Simulation summary

Task: estimate the r2SCAN result for Rb2Pd3Te4 in Fddd.
Answer: average sound velocity vm 1.27 km/s, highest acoustic velocity v_max over all propagation directions 2.60 km/s, min. single-crystal sound speed (all directions) 0.98 km/s, polycrystalline acoustic impedance 12.7 MRayl and minimum lattice thermal conductivity at 300 K (Cahill model) 0.25 W m⁻¹ K⁻¹

Task: estimate the HSE06 result for B8S15 in Cm.
Answer: calculated VBM–CBM gap 3.35 eV

Q: What does r2SCAN with spin-orbit coupling give for Rb2PbSnH2 in R3m?
A: The valence-band-edge valley splitting calculated with r²SCAN is 0.000 meV.

Q: What does r2SCAN+rVV10 give for KSr2SbTe4 in R-3m?
A: The E_f is -1.19 eV/atom.

Task: estimate the r2SCAN result for Lu3ScTe6 in C2/m.
Answer: E_f -1.52 eV/atom

Task: estimate the PBE result for ZrRu2Si2 in I4/mmm.
Answer: magnetization M 0.00 Bohr magnetons per atom

Task: estimate the r2SCAN result for HgV2O6 in C2/m (remark: with a line 80% as strong at 299 cm⁻¹).
Answer: position of the strongest Raman peak between 120 and 400 cm⁻¹ 170 cm-1

Q: What does r2SCAN give for PbV2O6 in R3m?
A: The m*_DOS,e is 4.94 m_e, the electron effective mass in the lightest direction is 1.46 m_e, the largest principal value of the conduction-band effective mass tensor is 1.80 m_e, the CB to CB+1 separation ΔE at the CBM k-point is 0.21 eV, the density of states effective mass of holes mdh is 6.52 m_e and the lowest hole effective mass in any crystal direction is 0.94 m_e.